Calculated properties

Calculations on wurtzite AlN with Be on 16.7% of the cation sites and Ge on 16.7% of the cation sites (stress-free, one quasi-random Al32Be8Ge8N48 cell) with DFT (PBEsol) yield an ε⊥^S (static, E ⊥ c) of 9.22 and a static dielectric constant along c at fixed strain of 10.64.
Calculations on AlN (wurtzite), B content 4.17% of cation sites ((0001) thin film under +1% biaxial strain, one quasirandom Al46B2N48 supercell) with DFT (PBEsol) (remark: not checked against measurements) yield an ε⊥^S (static, E ⊥ c) of 8.66 and a static dielectric constant along c at fixed strain of 10.16.
Calculations on wurtzite Al0.67Sc0.33N with Zn on 2.08% of the cation sites and Hf on 2.08% of the cation sites (stress-free, one quasi-random Al30Sc16HfZnN48 cell) with hybrid DFT (HSE06) yield an ε⊥^S (static, E ⊥ c) of 9.37 and a static dielectric constant along c at fixed strain of 13.41.
Calculations on wurtzite AlN alloyed with Zn and Ti at 16.7% and 16.7% of the cation sites, respectively (unstressed, disorder represented by a single Al32Zn8Ti8N48 quasirandom cell) with DFT (LDA) yield an ε⊥^S (static, E ⊥ c) of 10.34 and a static dielectric constant along c at fixed strain of 12.98.
Calculations on wurtzite GaN with Dy on 33.3% of the cation sites (stress-free, one quasi-random Ga32Dy16N48 cell) with hybrid DFT (HSE06) (remark: not checked against measurements) yield an ε⊥^S (static, E ⊥ c) of 11.02 and a static dielectric constant along c at fixed strain of 14.13.
Calculations on wurtzite GaN with Gd on 16.7% of the cation sites ((0001) film at -3% biaxial strain, one quasi-random Ga40Gd8N48 cell) with DFT (PBEsol) (remark: not checked against measurements) yield an ε⊥^S (static, E ⊥ c) of 11.00 and a static dielectric constant along c at fixed strain of 12.56.
Calculations on ZnO (wurtzite), Mg content 50% of cation sites ((0001) thin film under +3% biaxial strain, one quasirandom Zn24Mg24O48 supercell) with DFT (LDA) (remark: not checked against measurements) yield an ε⊥^S (static, E ⊥ c) of 7.19 and a static dielectric constant along c at fixed strain of 9.81.
Calculations on wurtzite GaN alloyed with Li and Zr at 2.08% and 4.17% of the cation sites, respectively (unstressed, disorder represented by a single Ga45Zr2LiN48 quasirandom cell) with DFT (r2SCAN) (remark: not checked against measurements) yield an ε⊥^S (static, E ⊥ c) of 10.00 and a static dielectric constant along c at fixed strain of 11.35.
Calculations on Si-doped wurtzite Al0.75Sc0.25N with Si on 6.25% of cation sites and charge-compensating vacancies on 2.08% of cation sites ((0001) thin film under -2% biaxial strain, one quasirandom Al32Sc12Si3N48 supercell) with DFT (r2SCAN) (remark: not checked against measurements) yield an ε⊥^S (static, E ⊥ c) of 9.10 and a static dielectric constant along c at fixed strain of 11.50.
Calculations on Hf-doped wurtzite GaN with Hf on 12.5% of cation sites and charge-compensating vacancies on 4.17% of cation sites (unstressed, disorder represented by a single Ga40Hf6N48 quasirandom cell) with DFT (PBEsol) (remark: not checked against measurements) yield an ε⊥^S (static, E ⊥ c) of 10.66 and a static dielectric constant along c at fixed strain of 16.29.
With DFT (PBEsol), we obtain for wurtzite AlN alloyed with Zn and Ge at 12.5% and 12.5% of the cation sites, respectively (unstressed, disorder represented by a single Al36Zn6Ge6N48 quasirandom cell) an ε⊥^S (static, E ⊥ c) of 9.08 and a static dielectric constant along c at fixed strain of 10.47.
Calculations on GaN (wurtzite), Lu content 33.3% of cation sites ((0001) thin film under -1% biaxial strain, one quasirandom Ga32Lu16N48 supercell) with r2SCAN+rVV10 (remark: not checked against measurements) yield an ε⊥^S (static, E ⊥ c) of 10.26 and a static dielectric constant along c at fixed strain of 12.35.
With DFT (LDA), we obtain for wurtzite Ga0.75Sc0.25N with Gd on 2.08% of the cation sites (stress-free, one quasi-random Ga35Sc12GdN48 cell) (remark: not checked against measurements) an ε⊥^S (static, E ⊥ c) of 10.84 and a static dielectric constant along c at fixed strain of 13.17.
Calculations on wurtzite GaN alloyed with Zn and Zr at 16.7% and 16.7% of the cation sites, respectively (unstressed, disorder represented by a single Ga32Zn8Zr8N48 quasirandom cell) with DFT (LDA) (remark: not checked against measurements) yield an ε⊥^S (static, E ⊥ c) of 11.64 and a static dielectric constant along c at fixed strain of 15.77.
With r2SCAN+rVV10, we obtain for wurtzite AlN with substitutional Zn (4.17% of cations) and substitutional O (4.17% of anions) (unstressed, disorder represented by a single Al46Zn2N46O2 quasirandom cell) an ε⊥^S (static, E ⊥ c) of 7.83 and a static dielectric constant along c at fixed strain of 9.19.
Calculations on AlN (wurtzite), Sc content 25% of cation sites ((0001) thin film under -3% biaxial strain, one quasirandom Al36Sc12N48 supercell) with DFT (PBEsol) (remark: not checked against measurements) yield an ε⊥^S (static, E ⊥ c) of 9.32 and a static dielectric constant along c at fixed strain of 11.24.